We ran DFT (r2SCAN) on Li3(NH)(NH2) (Pm) and found that its energy separation ΔE to the next valence band is 0.34 eV.

When C16H14N2OS (P21) is calculated with r2SCAN+rVV10, the average QTAIM atomic volume of C is 9.3 Å3, the average QTAIM atomic volume of H is 6.3 Å3, the average QTAIM atomic volume of O is 18.0 Å3, the average QTAIM atomic volume of N is 23.4 Å3 and the average QTAIM atomic volume of S is 26.7 Å3.